Computed values

formula	symmetry	functional	unsigned energy separation between parallel spin alignment and the most energetically favourable other spin arrangement (RPA) [meV per magnetic atom]
BiMn2O2(AsO4)	Pnma	derived from the RPA on the spins' coupling (on r2SCAN+U's orbitals)	11